r2SCAN+rVV10 run on Mn2VS3 in R-3m, #166 finished: density = 4.30 g/cm³, energy above competing phases = 16 meV/atom, cohesive energy = 4.68 eV/atom
DFT-r2SCAN run on BaTa3Zn5 in P-6m2, #187 finished: density = 9.18 g/cm³, energy above competing phases = 46 meV/atom, states at Fermi level = 0.51 per eV per atom
DFT-r2SCAN run on Sc2Mg3Co3 in P-3m1 finished: density = 4.02 g/cm³, energy above competing phases = 63 meV/atom, cohesive energy = 3.54 eV/atom, states at Fermi level = 0.66 per eV per atom
DFT-r2SCAN run on alpha-PbO2-type SiO2 finished: density = 4.35 g/cm³, energy above competing phases = 201 meV/atom, cohesive energy = 6.27 eV/atom [experimental value: density 4.2949 g/cm³ (seifertite); SiO2 (phase not stated): cohesive energy 6.24 eV per atom (atomization enthalpy at 298 K, from measured heats, thermochemical cycle)]
DFT-r2SCAN run on Sr3YScAs4 in P2_1/m, #11 finished: density = 4.44 g/cm³, energy above competing phases = 56 meV/atom, cohesive energy = 4.25 eV/atom
DFT-r2SCAN run on Ta3B in P4_2/n, #86 finished: density = 15.50 g/cm³, energy above competing phases = 89 meV/atom, cohesive energy = 7.89 eV/atom, states at Fermi level = 0.56 per eV per atom
r2SCAN+D4 run on Fe3VSeS3 in Cc, #9 finished: density = 5.29 g/cm³, energy above competing phases = 75 meV/atom
r2SCAN+U+rVV10 run on Ni2SnRuO6 in Pmn21 finished: density = 6.91 g/cm³, energy above competing phases = 56 meV/atom, states at Fermi level = 0.14 per eV per atom